Within one-shot HSE06 on r²SCAN+rVV10 orbitals and geometries, an unsupported (100) nanosheet comprising 6 cationic layers of antipolar Pbca-Hf0.5Zr0.5O2 (indexing cell: 10.0 × 5.2 × 5.1 Å, cation order: alternating Hf/Zr planes, HCl coverage: 2 per 27 Å² cell on each face) (remark: not checked against measurements; the bare film is only metastable; sensitive to the arrangement of H) is found to have a change in ionisation energy from the bare film (from the bulk band edge, mean of both faces) of 1.01 eV.